hexagonal CsMgCl$_{3}$, neutral point defect V$_{\mathrm{Cs}}$, simulation box of 30 atoms by DFT (PBE) (remark: doubtful: the moment doesn't fit the electron count, so bands are partly filled on this k-mesh) → total spin magnetic moment of the cell 0.749 μB, maximum site-projected spin moment 0.041 μB
Ta$_{3}$W$_{3}$N$_{4}$ [P4mm], point defect O$_{\mathrm{N}}$ (site 4 of 4), with 25% oxygen by DFT (r2SCAN) → lattice constant a 3.038 angstrom, c 12.74 angstrom, mean dopant–neighbour distance over the 6 closest atoms 2.241 angstrom, lattice volume change on a per-atom basis 0.571 %
AgCuSn [I4/mmm] by DFT-LDA (remark: doubtful: it includes the strain energy of another functional's geometry) → heat of formation 0.08 eV/atom
Tl$_{2}$GeCl$_{3}$I$_{3}$ [R3m] by DFT (r2SCAN) (remark: doubtful: it includes the strain energy of another functional's geometry) → heat of formation -0.81 eV/atom
ordered Hf$_{0.75}$Zr$_{0.25}$S$_{2}$ [P$\bar{3}$m1], neutral point defect V$_{\mathrm{S}}$ (site 2 of 4), simulation box of 36 atoms by rVV10 → average outward breathing displacement of the defect's nearest neighbours 0.320 angstrom, max. displacement of host atoms 0.341 angstrom
Al$_{2}$NP (11$\bar{2}$0) [P3m1], film 8.7 angstroms in thickness by BLYP → ionisation energy 4.74 eV
Ba$_{5}$SrPbSnO$_{2}$ [P4/mmm] by DFT-LDA → heat of formation -1.58 eV/atom
BaSeS [Cc], (010) surface, 4.9 Å film by PET-OMat-S (machine-learned potential) → surface formation energy 0.34 J m-2
ordered Si$_{1.5}$Ge$_{0.5}$C [P3m1] by MACE-MPA-0 (machine-learned potential) → elastic stiffness constant C$_{44}$ 45.63 GPa
Ta9FeCoS6 [P-6] by DFT (PBEsol) (remark: doubtful) → electronic DOS in a window of about ±0.4 eV centered on the Fermi energy 0.522 states/eV per atom
KCrS2 [R-3m], (11-20) surface, 5.4 Å film by MACE-MPA-0 (machine-learned potential) → surface formation energy 0.48 J m-2
Ta2O5 [Cmmm], Ti substituting for Ta, 1 in 8 by MACE-MPA-0 (machine-learned potential) → substitution energy E$_{sub}$ 1.10 eV
HfZrNbS6 [Cm], sheet, 1 layer by DFT (PBE) (remark: doubtful: it includes the strain energy of another functional's geometry) → heat of formation -1.35 eV/atom
MgScSe$_{2}$I (1 0 0) [I$\bar{4}$m2], film 8.5 angstroms in thickness by rev-vdW-DF2 → conduction band minimum below the vacuum level 4.53 eV
beta-InSe, 2D slab, 1L nanosheet by PBE+D3(BJ) → mean distance to the closest neighbouring atom 2.664 angstrom, height difference Δz between the highest and lowest atoms 5.387 angstrom, lattice constant a 4.034 angstrom
Cs$_{3}$Sn$_{2}$PbBr$_{9}$ [P$\bar{3}$m1] by vdW-DF-C09 → effective mass of electrons 0.11 m0